formula; symmetry; system; functional; remark; total magnetization of the cell [Bohr magnetons]; largest local magnetic moment (spin contribution) [Bohr magnetons]
TlGaF6; R-3; Vac_{Tl}[0] center, 32 atoms per supercell; r2SCAN+rVV10; -; 3; 0.405
Ga6N5P; R3; Vac_{N}[0] center (site 3 of 3), 24 atoms per supercell; r2SCAN meta-GGA; -; 1; 0.113
Rb2NiBr5; I4mm; Ba_{Rb} center, 1 out of 8; r2SCAN meta-GGA; -; 5; 1.291
Y2Cu2O5; Pnma; Li_{Cu} center (4-fold site), 1 out of 8; r2SCAN+D3(BJ)-ATM; -; 1.999; 0.553
half-Heusler TiPtGe; F-43m; Ir_{Ge} center, 1 out of 8; r2SCAN meta-GGA; doubtful; 1; 0.560
PbCo2F6; P-31m; Co_{i}[0] center, 27 atoms per supercell; N12; -; 19; 2.565
AuAsO4; I-4; Vac_{As}[0] center, 48 atoms per supercell; r2SCAN meta-GGA; -; 5; 0.956
In2GaN3; R3; Vac_{In}[0] center (site 1 of 2), 24 atoms per supercell; vdW-DF-cx; -; 2.997; 0.696